First-principles data

Compound & System & Functional & Remark & Result \\
\hline
the first intermediate in the aqueous cleavage of the Si-Ge bond of Si(SiH3)2(OH)-GeH3 (a cluster model of SiGe) by HF & 3 further explicit waters, etchant at 1 mol/L, associative path; at this point: adduct & ωB97M-V/SMD//B3LYP-D4 & - & Si(central)–Ge(leaving) Wiberg index 0.69; intrinsic atomic orbital partial charge on the central silicon atom 0.83 e; IAO partial charge of the leaving germanium atom -0.06 e; new-bond Si–F Wiberg index 0.38 \\
the gas-phase ligand exchange Ti(CH3)Cl3 + BH3 → TiHCl3 + BH2CH3 & - & CCSD(T)//ωB97X-D3(BJ) & not checked against measurements & molar reaction enthalpy Δ$_{r}$H at T = 298 K 9.1 kJ mol⁻¹ \\